Computed values

We ran DFT-PBE on Ta substituting for W (site 3 of 3) in W5Ge2Si8 (C2/m) (20% Ta) and found that its mean density of states in a window of roughly ±0.4 eV centred on EF is 0.226 states/eV per atom.
When PtLi2H2 (I4/mmm) is calculated with SCAN, the mean density of states in a window of roughly ±0.4 eV centred on EF is 0.095 states/eV per atom.
We ran DFT-PBEsol on an In-on-Ba substitution in tetragonal Ba2NbZrO6 (#123) (1 in every 8 substituted) (remark: doubtful) and found that its mean density of states in a window of roughly ±0.4 eV centred on EF is 0.176 states/eV per atom.
When Co (phase not stated) is measured, the ordered moment is 1.71 μB (for Co, spin moment, 3d plus 4s, neutron diffraction). We ran DFT-r2SCAN on dhcp Co and found that its mean density of states in a window of roughly ±0.4 eV centred on EF is 0.794 states/eV per atom, its spin polarization near the Fermi level is -67.88 % and its maximum atom-resolved spin moment is 1.843 Bohr magnetons.
When neutral N at an interstitial site in Mo (32-atom supercell) is calculated with DFT-PBEsol, the mean density of states in a window of roughly ±0.4 eV centred on EF is 0.694 states/eV per atom.
We ran DFT (LDA) on an As-on-Sn substitution in tetragonal ordered Ge0.5SiSn0.5C (#119) (1 in every 5 substituted) and found that its mean density of states in a window of roughly ±0.4 eV centred on EF is 0.119 states/eV per atom.
When ZnSiBi2 (I-42d) is calculated with DFT-r2SCAN, the mean density of states in a window of roughly ±0.4 eV centred on EF is 0.058 states/eV per atom.
We ran DFT-PBEsol on a P-on-Ge substitution (next to 1 Ge and 3 Sn) in trigonal ordered Sn0.25Ge0.75 (#156) (1 in every 27 substituted) and found that its mean density of states in a window of roughly ±0.4 eV centred on EF is 0.156 states/eV per atom.
When a Li-on-Cu substitution in tetragonal CuSnO2 (#129) (dopant: Li, 12.5%) is calculated with DFT-PBE, the mean density of states in a window of roughly ±0.4 eV centred on EF is 0.314 states/eV per atom.
We ran DFT-PBE on NiAs-type MoN (P63/mmc) and found that its mean density of states in a window of roughly ±0.4 eV centred on EF is 0.729 states/eV per atom.
We ran DFT-PBEsol on neutral H at an interstitial site in hexagonal ordered Mg1.5Zn0.5In (#189) (36-atom supercell) and found that its mean density of states in a window of roughly ±0.4 eV centred on EF is 0.395 states/eV per atom.
We ran DFT-PBEsol on a neutral vacancy on the Ta sublattice in cubic ZrTa3C4 (#221) (32-atom supercell) and found that its mean density of states in a window of roughly ±0.4 eV centred on EF is 0.258 states/eV per atom.
We ran RPBE on tetragonal ordered Hf2Al0.75Ga0.25 (#89) and found that its mean density of states in a window of roughly ±0.4 eV centred on EF is 0.966 states/eV per atom.
We ran r2SCAN+rVV10 on a neutral vacancy on the Pt sublattice (next to 4 Cu and 8 Pt) in tetragonal CuPt (#123) (24-atom supercell) and found that its mean density of states in a window of roughly ±0.4 eV centred on EF is 0.685 states/eV per atom.
When a Bi-on-Ge substitution in tetragonal LaCo2Ge2 (#139) (dopant: Bi, 25%) is calculated with DFT (LDA), the mean density of states in a window of roughly ±0.4 eV centred on EF is 0.931 states/eV per atom, the spin polarization near the Fermi level is -4.75 %, the total spin magnetic moment of the cell is 2.97 Bohr magnetons and the maximum atom-resolved spin moment is 0.703 Bohr magnetons.
When tetragonal Ti2ZrCN2 (#107) is calculated with DFT (LDA), the mean density of states in a window of roughly ±0.4 eV centred on EF is 0.322 states/eV per atom.
We ran DFT (LDA) on a neutral Nb antisite on the Mo site in trigonal MoNbS2Se2 (#156) (24-atom supercell) (remark: doubtful) and found that its mean density of states in a window of roughly ±0.4 eV centred on EF is 0.512 states/eV per atom.
We ran DFT (LDA) on a S-on-Br substitution in cubic La3GaBr3 (#221) (1 in every 12 substituted) and found that its mean density of states in a window of roughly ±0.4 eV centred on EF is 0.256 states/eV per atom.
When a Fe-on-Ni substitution in cubic ZrNi2 (#227) (dopant: Fe, 25%) is calculated with DFT-PBE, the mean density of states in a window of roughly ±0.4 eV centred on EF is 1.124 states/eV per atom, the spin polarization near the Fermi level is -22.30 %, the total spin magnetic moment of the cell is 0.901 Bohr magnetons and the maximum atom-resolved spin moment is 1.089 Bohr magnetons.
When a neutral vacancy on the Zr sublattice (site 1 of 2) in monoclinic ordered Zr0.8Ti0.2C (#12) (30-atom supercell) is calculated with DFT-PBE, the mean density of states in a window of roughly ±0.4 eV centred on EF is 0.301 states/eV per atom.
We ran DFT-PBEsol on a neutral Zr antisite on the Al site in 211 MAX phase Zr2AlC (32-atom supercell) and found that its mean density of states in a window of roughly ±0.4 eV centred on EF is 0.482 states/eV per atom.
When a neutral Si vacancy in NbSiC2 (R3m) (28-atom cell) is calculated with DFT-PBEsol, the mean density of states in a window of roughly ±0.4 eV centred on EF is 0.305 states/eV per atom.
When a C-on-N substitution in TiN (1 in every 16 substituted) is calculated with DFT-PBEsol, the mean density of states in a window of roughly ±0.4 eV centred on EF is 0.404 states/eV per atom.
We ran DFT-PBEsol on a neutral Cu antisite on the Se site in orthorhombic CuSe2 (#58) (24-atom supercell) and found that its mean density of states in a window of roughly ±0.4 eV centred on EF is 0.483 states/eV per atom.
When Pb substituting for Mo in beta-MoGe2 (I4/mmm) (under +1% of biaxial strain in the (001) plane, 1 in 9) is calculated with DFT-PBE, the mean density of states in a window of roughly ±0.4 eV centred on EF is 0.325 states/eV per atom.
We ran DFT-PBE on substitutional Mn in bcc Fe (#229) (dopant: Mn, 3.12%) and found that its mean density of states in a window of roughly ±0.4 eV centred on EF is 0.940 states/eV per atom, its spin polarization near the Fermi level is 31.62 %, its total spin magnetic moment of the cell is 65.88 Bohr magnetons and its maximum atom-resolved spin moment is 2.247 Bohr magnetons.
We ran DFT (LDA) on TaSiC2 (P3m1) and found that its mean density of states in a window of roughly ±0.4 eV centred on EF is 0.343 states/eV per atom.
We ran LDA (VWN) on a two-dimensional crystal of TiSSe and found that its mean density of states in a window of roughly ±0.4 eV centred on EF is 0.269 states/eV per atom.
We ran DFT-PBE on a Li-on-Ag substitution (site 1 of 5) in monoclinic Ag5CuSn2 (#6) (1 in every 20 substituted) and found that its mean density of states in a window of roughly ±0.4 eV centred on EF is 0.262 states/eV per atom.
When rhombohedral Ag3Au2CuSn6 (#148) is calculated with RPBE, the mean density of states in a window of roughly ±0.4 eV centred on EF is 0.364 states/eV per atom.
We ran DFT-PBE on trigonal W2C (#162) and found that its mean density of states in a window of roughly ±0.4 eV centred on EF is 0.564 states/eV per atom.
We ran DFT-PBE on orthorhombic CaYPS (#47) (-1.6% biaxial strain in the (100) plane, indexed on the ordered cell) and found that its mean density of states in a window of roughly ±0.4 eV centred on EF is 0.044 states/eV per atom.